Task: estimate the r2SCAN+rVV10 result for a 6-layer stack of MoS2 in AbA BcB CaC BcB CaC AbA stacking (sites lettered from the bottom, anions in capitals) (remark: not checked against measurements).
Answer: VBM weight on layer 6 from the bottom 7 %, E_CBM at K w.r.t. the vacuum above the top surface -4.550 eV, proportion of the conduction-band-edge state localised in layer 1 from the bottom 100 %, proportion of the conduction-band-edge state localised in layer 2 from the bottom 0.00 %, proportion of the conduction-band-edge state localised in layer 3 from the bottom 0.00 % and proportion of the conduction-band-edge state localised in layer 4 from the bottom 0.00 %